Calculated properties

| Formula | System | Method | Remark | Result |
|---|---|---|---|---|
| SiH2I2 adsorbed on a PtSi(011) slab (axes b < a < c), Si-terminated and precovered with 5.1 F per nm² | A = 1.58 nm² | rev-vdW-DF2 | it may split as it lands | longest I-Si bond length in the adsorbate 2.48 Å; longest Si-H bond length in the adsorbate 1.49 Å |
| SiH2I2_ad on the Si termination of tetragonal WSi2(112) already bearing I adatoms at an areal density of 5.6 nm⁻² | A = 1.24 nm² | rev-vdW-DF2 | the surface itself rearranges; the layer has a lower arrangement that the search missed; may include a further rebuilding of the surface | longest I-Si bond length in the adsorbate 2.47 Å; intramolecular Si–H bond length of the adsorbed species 1.49 Å |